Simulation summary

1. BaPb₂Te₃ (space group P3̄m1, #164), -1% (0001) biaxial strain: evGW0@PBEsol onset of strong absorption (10 per μm) 2.332 eV, reflectance at 589 nm 40.29 %, refractive index at 589 nm 4.473, extinction coefficient at 589 nm 0.100, refractive index at 193 nm 1.011, extinction coefficient at 193 nm 1.168
2. K2NiF4-type Ba₂ZrO₄, uniaxial [001] strain of +3%, laterally clamped: HSEsol onset of strong absorption (10 per μm) 5.496 eV, reflectance at 589 nm 11.18 %, refractive index at 589 nm 2.005, extinction coefficient at 589 nm 0.000, refractive index at 193 nm 2.685, extinction coefficient at 193 nm 0.861
3. La₂LuAlO₆ (space group I4/m, #87): r²SCAN onset of strong absorption (10 per μm) 4.794 eV, reflectance at 589 nm 13.81 %, refractive index at 589 nm 2.183, extinction coefficient at 589 nm 0.000, refractive index at 193 nm 2.790, extinction coefficient at 193 nm 0.688
4. Li7TaO6 (space group R3), +0.75% shear strain between [0001] and [11-20]: GGA-PBEsol onset of strong absorption (10 per μm) 4.730 eV, reflectance at 589 nm 11.27 %, refractive index at 589 nm 2.010, extinction coefficient at 589 nm 0.000, refractive index at 193 nm 1.610, extinction coefficient at 193 nm 0.884